Simulation summary

[DFT-LDA] Nb₂HfPb₃O₉ (Cmmm, #65), -1% biaxial strain parallel to (100): longest distance from O to its first shell of neighbours = 2.054 Å, strain normal to the (100) plane = 1.247 %
[GGA-PBEsol] SnZnO₃ (C2/m, #12), under uniaxial strain of -2% in the [010] direction: longest distance from O to its first shell of neighbours = 2.176 Å, mean transverse strain = 0.650 %
[GGA-PBE] GeSi2O6 (C2), +1.5% biaxial strain in the (100) plane, other dimensions held (remark: doubtful): longest distance from O to its first shell of neighbours = 1.770 Å
[GGA-PBEsol] ordered Sn₀.₂₅Ge₀.₂₅Si₀.₅O₂ (P1, #1), -2.4% biaxial strain parallel to (001): longest distance from O to its first shell of neighbours = 1.971 Å, strain normal to the (001) plane = 0.599 %